DFT results

formula & symmetry & method & result \\
\hline
TiCuGe & Pnma & r²SCAN & shear modulus μ 65 GPa; elastic modulus 170 GPa \\
Ba4IrO6 & R-3c & r²SCAN & particle elongation (Gibbs–Wulff construction) 1.34; equilibrium crystal shape (ECS) flatness 1; Wulff area fraction of the main facet family 39 %; weighted surface energy γ̄ (Wulff shape) 0.78 J m-2; E$_{f}$ of a 5 nm nanoparticle -2.274 eV atom⁻¹; sphericity of the equilibrium crystal shape 0.933 \\